tetragonal NdOSbZn [P4/nmm] by r2SCAN+SOC (remark: The undoped crystal's own electrons and holes change the coefficient by 10 μV/K or more up to 10¹⁸ per cm³ at 300 K, up to 10¹⁹ at 600 K and up to 10²⁰ at 900 K, and the second set's often at heavier doping and lower temperature too. Those values, of which some even have their sign reversed, hang on the gap, and on giving electrons and holes the same relaxation time. r2SCAN usually makes a gap too narrow. In the DFT code and without spin-orbit coupling, HSE06 gives these bands a gap of 0.83 eV) => intrinsic electrical conductivity in the a direction divided by the relaxation time at 300 K 0.024 ×10¹⁸ per Ω m s, intrinsic electrical conductivity in the a direction divided by the relaxation time at 600 K 0.65 ×10¹⁸ per Ω m s, intrinsic electrical conductivity in the a direction divided by the relaxation time at 900 K 2.6 ×10¹⁸ per Ω m s, intrinsic c-axis conductivity per unit relaxation time (σc/τ) at T = 300 K 0.0018 ×10¹⁸ per Ω m s, intrinsic c-axis conductivity per unit relaxation time (σc/τ) at T = 600 K 0.038 ×10¹⁸ per Ω m s, intrinsic c-axis conductivity per unit relaxation time (σc/τ) at T = 900 K 0.13 ×10¹⁸ per Ω m s